Calculated properties

Q: What does DFT (r2SCAN) give for a 2D sheet of ordered W0.5Mo0.5O3 (remark: doubtful)?
A: The electron affinity (EA) is 7.58 eV.

Q: What does MGGAC give for a 2D sheet of Mo2S2SeTe (biaxial in-plane strain ε = +0.8%) (remark: doubtful)?
A: The electron affinity (EA) is 4.75 eV.

Q: What does DFT (PBEsol) give for a 2D sheet of HfS2?
A: The electron affinity (EA) is 5.15 eV.

Task: estimate the DFT (r2SCAN) result for a 2D sheet of ordered Hf0.8Zr0.2Se2 (biaxial in-plane strain ε = +0.75%).
Answer: electron affinity (EA) 4.94 eV